Computed values

the gas-phase oxidative addition Ir(hfac)(CO)2 + CH4 → IrH(hfac)(CH3)(CO)2, hfac: hexafluoroacetylacetonate | ωB97X-D3(BJ) | Ir Hirshfeld charge (product): 0.22 e